First-principles data

O3 adsorbed on α-cristobalite SiO2(101) with 4.9 NH2 per nm², molecular adsorption, coverage 0.61 nm⁻² by rev-vdW-DF2//r2SCAN+rVV10 (remark: not checked against measurements; the surface is metastable, as it has a lower form; at best metastable, as a reacted form is lower in r2SCAN+rVV10) -> E_ad (negative values indicate attraction to the surface) -0.37 eV
ordered In0.25Al0.75As [P-43m, no. 215], B on the As site (B_As), ordered alloy, elemental reference states for all atomic chemical potentials by rev-vdW-DF2 with HSE06 band edges (remark: not checked against measurements) -> defect formation enthalpy with the Fermi energy at midgap 2.45 eV, most stable charge state with the Fermi level at midgap -2 e
gas-phase ligand exchange between TiHCl3 and SiH4 to form TiH2Cl2 and SiH3Cl by ωB97X-D3(BJ) -> length of the newly formed Ti–H bond in the first product 1.67 Å, Ti-H Mayer BO (bond formed, product 1) 0.97, Hirshfeld charge q(Ti) in the first product 0.48 e, Si–Cl internuclear separation for the new bond in the second-listed product 2.05 Å, Mayer bond order of the new Si-Cl bond in the second product 1.13, Hirshfeld (stockholder) charge on the second product's Si atom 0.34 e
protolytic cleavage of a ligand from IrCl(CO)3 by CH3CH(CH3)OH yielding Ir(CH3CH(CH3)O)(CO)3 and HCl in the gas phase by ωB97X-D3(BJ) -> reaction entropy ΔS_r (298 K, 1 bar) -28.2 J/(mol K), change in zero-point energy on reaction -11.6 kJ/mol